{"formula": "CMo2", "sg": "Pbcn", "case": "S interstitial, most stable, S-for-C kick-out, S surrounded by 6 Mo, host C relaxed off lattice sites", "xc": "DFT (r2SCAN)", "lowest of the three local vibrational mode energies of S (host atoms fixed) [meV]": 41, "energy quantum of the second-highest of the three localised sulfur vibrations with the host held fixed [meV]": 50, "ħω_max of the three S modes (fixed host) [meV]": 55}
{"formula": "MoSi2", "sg": "I4/mmm", "case": "S migration by the interstitial mechanism, at the highest saddle for diffusion within the (001) plane, S next to 2 Si and 3 Mo, host Si displaced off the lattice sites", "xc": "DFT (r2SCAN)", "lower vibrational energy ħω of S perpendicular to the migration path (host atoms fixed) [meV]": 52, "higher vibrational energy ħω of S perpendicular to the migration path (host atoms fixed) [meV]": 75}